## AlBiO6Sr2 (P21/c, No. 14), neutral oxygen vacancy (V_O) (site 3 of 3), 40 atoms per supercell
hybrid DFT (HSE06) results
mean outward shift of the defect site's first shell of neighbours: 0.020 Å
largest shift of a host atom: 0.289 Å

## Al2LaRh (Cmcm, No. 63), (001) facet, 10.9 Å thick
r²SCAN+SOC results
surface energy: 1.41 J/m2

## C2ClFLa2N4 (Pm, No. 6)
DFT (PBEsol) results
formation energy: -1.50 eV/atom

## InSbSe2 (R-3m, No. 166), bromine substitutional on selenium (Br_Se), substituted fraction x = 1/14
r²SCAN+D4+SOC results
remark: doubtful: it includes the strain energy of another functional's geometry
substitution energy: 0.09 eV

## Ni3PdPt (C2/m, No. 12), gold substitutional on palladium (Au_Pd), substituted fraction x = 1/6
DFT (PBEsol) results
substitution energy: 0.20 eV

## S2Se6TaW3 (P-6m2, No. 187)
rVV10 results
density of states within about 0.4 eV of the Fermi level: 0.188 states/eV per atom

## C5Ta2Zr3 (C2/m, No. 12), (100) facet, 14.0 Å thick
r²SCAN+SOC results
remark: doubtful: it includes the strain energy of another functional's geometry
surface energy: 4.22 J/m2

## B2V3 (P4/mbm, No. 127), indium substitutional on vanadium (In_V) (6-fold site), substituted fraction x = 1/18
hybrid DFT (HSE06) results
density of states within about 0.4 eV of the Fermi level: 0.283 states/eV per atom

## In4Al2P3Sb3 (R3)
DFT (r2SCAN) results
density of states within about 0.4 eV of the Fermi level: 0.066 states/eV per atom

## Se2Te, sulfur substitutional on selenium (S_Se) in a sheet, substituted fraction x = 1/24
hybrid DFT (HSE06) results
electron affinity: 5.09 eV

## Ba4SiGe (R-3m), (10-10) surface, 9.6 Å film
hybrid DFT (HSE06) results
remark: doubtful: it includes the strain energy of another functional's geometry
surface energy: 0.39 J/m2

## WCoNi2Si5 (P3m1)
DFT (PBEsol) results
bulk modulus: 185 GPa

## CsCuCdSeS (C2/m)
DFT (PBEsol) results
mean electron effective mass: 0.30 m_e

## MoV5 (C2/m, No. 12), (010) facet, 8.5 Å thick
DFT (PBEsol) results
theoretical band gap: 0.00 eV

## ClMo3S7Zr (P1, No. 1), closely spaced dopants
r²SCAN-L results
density of states within about 0.4 eV of the Fermi level: 0.182 states/eV per atom

## In7N8Sc (C2/m, No. 12), carbon substitutional on nitrogen (C_N) (site 1 of 4), substituted fraction x = 1/16
Hartree-Fock results
remark: doubtful
net spin moment of the cell: 1 μB